[RPBE] silver at the Σ13 (510)[001] symmetric tilt boundary of body-centered cubic Mo, area per solute atom of 0.76 nm² (remark: the same calculation in r2SCAN missed its lab check): minimum segregation energy over all sites, relative to a substitutional site in bulk Mo (negative if bound) = -1.18 eV